Calculated properties

At the DFT (PBE) level, VTiO4(100) [No. 65] (12.9 Å thick layer) shows a work function of 5.58 eV.
At the DFT (PBEsol) level, Ga3PAs2 [P63mc] shows a theoretical widest gap near the Fermi level of 0.738 eV and a theoretical gap between filled and empty levels of 0.738 eV.